Formula	System	Functional	Remark	Stable charge state throughout the Si band gap [e]
regular Si–Si bond near the Si(001)/Si4O5N2 interface	1.0 Å inside Si, measured from interface 1, 1 O + 3 Si bonded	TASK	one site in one model; shallow levels aren't counted	0.00
N dangling bond (backed by three Si) near the interface of Si3N4 on Si(111)	5.1 angstroms inside the Si3N4 (amorphous) from interface 1	hybrid DFT (HSE06)	one site in one model; shallow levels aren't counted	-1